1. the reaction CHCHCHCCHCH* → CHCHCCHCCH* + H* on Rh(100): rev-vdW-DF2 C-H distance in the transition state (breaking bond) 1.38 Å, magnitude of the transition state's imaginary frequency (rigid slab) 450 cm-1, net Bader charge on the adsorbate in the transition state -0.74 e, zero-point correction to the forward barrier -0.18 eV